First-principles data

With r²SCAN, we obtain for Zn5CuFe4 (P4/mmm) an avg. Bader charge (Fe) of 0.10 e, an avg. Bader charge (Cu) of -0.13 e and an avg. Bader charge (Zn) of -0.05 e. Calculations on BiLuO4 (I41/a) with r²SCAN yield an avg. Bader charge (Lu) of 2.28 e, an avg. Bader charge (Bi) of 2.54 e and an avg. Bader charge (O) of -1.20 e. With r²SCAN, we obtain for Pt2Sb (Cmc21) an avg. Bader charge (Pt) of -0.46 e and an avg. Bader charge (Sb) of 0.92 e. Calculations on AuPt4U (F-43m) with r²SCAN yield an avg. Bader charge (U) of 1.92 e, an avg. Bader charge (Pt) of -0.41 e and an avg. Bader charge (Au) of -0.27 e. Calculations on Sn2SiSe4 (P21/c) with r2SCAN+rVV10 yield an avg. Bader charge (Sn) of 0.95 e, an avg. Bader charge (Si) of 2.22 e and an avg. Bader charge (Se) of -1.03 e. Calculations on La3CsCCl6 (C2/m) with r2SCAN+rVV10 yield an avg. Bader charge (Cs) of 0.89 e, an avg. Bader charge (La) of 1.76 e, an avg. Bader charge (C) of -1.42 e and an avg. Bader charge (Cl) of -0.79 e. Calculations on CdHgTeSe (R3m) with r2SCAN+rVV10 yield an avg. Bader charge (Hg) of 0.22 e, an avg. Bader charge (Cd) of 0.77 e, an avg. Bader charge (Te) of -0.27 e and an avg. Bader charge (Se) of -0.72 e. Calculations on Sc2TiAuN (P4/mmm) with r²SCAN yield an avg. Bader charge (Sc) of 1.63 e, an avg. Bader charge (Ti) of 1.40 e, an avg. Bader charge (Au) of -2.65 e and an avg. Bader charge (N) of -2.00 e. With r²SCAN, we obtain for In5Rh6Ca (Cmmm) an avg. Bader charge (Ca) of 1.28 e, an avg. Bader charge (Rh) of -0.73 e and an avg. Bader charge (In) of 0.62 e. With r²SCAN, we obtain for YbP2O6 (Cc) an avg. Bader charge (Yb) of 1.71 e, an avg. Bader charge (P) of 3.87 e and an avg. Bader charge (O) of -1.58 e. Calculations on U3ScK2O11 (C2/c) with r2SCAN+U yield an avg. Bader charge (K) of 0.87 e, an avg. Bader charge (Sc) of 2.16 e, an avg. Bader charge (U) of 2.98 e and an avg. Bader charge (O) of -1.17 e. With r²SCAN, we obtain for GaIn2Sr5 (Pbam) an avg. Bader charge (Sr) of 1.20 e, an avg. Bader charge (In) of -1.97 e and an avg. Bader charge (Ga) of -2.04 e. Calculations on C20H13BrO5 (P-1) with r2SCAN+rVV10 yield an avg. Bader charge (C) of 0.24 e, an avg. Bader charge (H) of 0.07 e, an avg. Bader charge (O) of -1.14 e and an avg. Bader charge (Br) of -0.04 e. With r²SCAN, we obtain for La2PtCuAs2O2 (P-4m2) an avg. Bader charge (La) of 2.00 e, an avg. Bader charge (Pt) of -0.64 e, an avg. Bader charge (Cu) of 0.25 e, an avg. Bader charge (As) of -0.46 e and an avg. Bader charge (O) of -1.35 e. With r²SCAN, we obtain for K3Cr(O2)4 (I-42m) an avg. Bader charge (K) of 0.88 e, an avg. Bader charge (Cr) of 2.05 e and an avg. Bader charge (O) of -0.59 e. With r2SCAN+rVV10, we obtain for Bi2Au4CaBa (R-3m) an avg. Bader charge (Ba) of 1.31 e, an avg. Bader charge (Ca) of 1.41 e, an avg. Bader charge (Au) of -0.78 e and an avg. Bader charge (Bi) of 0.21 e.